DFT results

Task: estimate the r2SCAN meta-GGA result for PdLa₆Ge₂ [P-62m].
Answer: volume dependence of the magnetic moment, ∂ln m/∂ln V 6.18 and bulk modulus B 46.2 GPa

Q: What does r2SCAN meta-GGA give for PtRhCoTi [Pmmm]?
A: The volume dependence of the magnetic moment, ∂ln m/∂ln V is 1.05 and the bulk modulus B is 220 GPa.

Q: What does r2SCAN meta-GGA give for Ti₂Se₃ [R-3c]?
A: The volume dependence of the magnetic moment, ∂ln m/∂ln V is 0.40 and the bulk modulus B is 83.4 GPa.

Q: What does r2SCAN+U give for MnTiS₃O₁₂ [R3c]?
A: The volume dependence of the magnetic moment, ∂ln m/∂ln V is -0.02 and the bulk modulus B is 45.6 GPa.

Q: What does r2SCAN+rVV10 give for NbV3Te8 [Cm]?
A: The volume dependence of the magnetic moment, ∂ln m/∂ln V is 0.47 and the bulk modulus B is 27.7 GPa.

Q: What does r2SCAN meta-GGA give for Pt₂Ni₃Fe₂ [C2/m]?
A: The volume dependence of the magnetic moment, ∂ln m/∂ln V is 0.57 and the bulk modulus B is 211 GPa.

Task: estimate the r2SCAN+U result for MnMg₁₄CuO₁₆ [Pmmm].
Answer: volume dependence of the magnetic moment, ∂ln m/∂ln V 0.20 and bulk modulus B 168 GPa

Task: estimate the r2SCAN meta-GGA result for IrFeSrAs₂ [I-4m2].
Answer: volume dependence of the magnetic moment, ∂ln m/∂ln V 0.50 and bulk modulus B 78.5 GPa

Q: What does r2SCAN meta-GGA give for V4NiPt5 [P4/mmm]?
A: The volume dependence of the magnetic moment, ∂ln m/∂ln V is 5.97 and the bulk modulus B is 223 GPa.

Task: estimate the r2SCAN meta-GGA result for ordered Sr₀.₇₅Ca₀.₂₅Rh₂ [R3m].
Answer: volume dependence of the magnetic moment, ∂ln m/∂ln V 4.21 and bulk modulus B 121 GPa

Task: estimate the r2SCAN meta-GGA result for HfZrTa4 [F-43m].
Answer: volume dependence of the magnetic moment, ∂ln m/∂ln V 7.63 and bulk modulus B 150 GPa

Task: estimate the r2SCAN meta-GGA result for PdCr₂C [R3m].
Answer: volume dependence of the magnetic moment, ∂ln m/∂ln V 1.25 and bulk modulus B 155 GPa

Task: estimate the r2SCAN meta-GGA result for V2Te3 [P21/m].
Answer: volume dependence of the magnetic moment, ∂ln m/∂ln V 0.50 and bulk modulus B 48.7 GPa

Q: What does r2SCAN meta-GGA give for Cu₂Rh₃Ba [P6/mmm]?
A: The volume dependence of the magnetic moment, ∂ln m/∂ln V is 2.76 and the bulk modulus B is 125 GPa.

Task: estimate the r2SCAN meta-GGA result for IrCo₂Cr [Cmcm].
Answer: volume dependence of the magnetic moment, ∂ln m/∂ln V 1.59 and bulk modulus B 191 GPa

Task: estimate the r2SCAN+rVV10 result for MnCoSe₂ [P-4m2].
Answer: volume dependence of the magnetic moment, ∂ln m/∂ln V 0.20 and bulk modulus B 21.3 GPa